Simulation summary

- K2PuS6Sc2 (C2/m, no. 12): r2SCAN+rVV10 E_VBM − E_VBM(opposite spin) 0.60 eV, E_CBM(opposite spin) − E_CBM 1.01 eV
- Ag4GeSb3Te8 (R-3m, no. 166), Mössbauer signal from 121Sb nuclei: r2SCAN+rVV10 Sb isomer shift δ (vs. InSb) -5.43 mm/s, Sb quadrupole coupling constant -0.54 mm/s, principal component of the electric field gradient at the antimony site 1.23 ×10²¹ V/m², asymmetry parameter η of the Sb EFG tensor 0.05
- AlBBaO4 (Cm, no. 8): DFT-r2SCAN average Bader volume of Ba 24.6 Å3, average Bader volume of Al 3.5 Å3, average Bader volume of B 1.1 Å3, average Bader volume of O 15.9 Å3
- AgF5Sn (C2/c, no. 15): DFT-r2SCAN electron effective mass at 19° from the normal to the ab plane 0.52 mₑ, conduction-band effective mass at 19° from the a axis 0.53 mₑ, me* along b 0.55 mₑ
- Au6Zn (R-3m, no. 166): DFT-r2SCAN average interband ε₂ between 800 and 2500 nm 6.8
- AgCaF3 (Cmmm, no. 65): r2SCAN + SOC spin splitting of the valence band 0.00 meV, valence-band linear Rashba/Dresselhaus spin-splitting coefficient 0.00 eV Å, conduction-band spin splitting 0.00 meV, SOC-induced spin-splitting parameter α (conduction band) 0.00 eV Å
- AlLiPdSc (F-43m, no. 216): DFT-r2SCAN mean atomic volume 16.0 Å3/atom
- beta-B3Ba3O9Y: DFT-r2SCAN electron effective mass 1.50 mₑ